crystal & system & method & remark & transition-state energy relative to the separated reactants [eV] & activation energy from the adsorbed state [eV] \\
\hline
a-SiO$_{2}$ with a surface OH coverage of 4.1 per nm² & reaction O-H* + Ru(EtCp)2 → O-Ru(EtCp)* + EtCpH (Ru(EtCp)2 = bis(ethylcyclopentadienyl)ruthenium) at a full inhibitor layer of butylphosphonic acid (bound by BuPO3H2 + OH* → PC4H10O3* + H2O; 3.4 per nm²), simulation cell cross-section 1.45 nm² & rev-vdW-DF2//r²SCAN+rVV10 & not checked against measurements; from a constrained structure, not a true saddle; one patch of a glass that a learned potential made; the slab has a lower form & 7.07 & 7.89 \\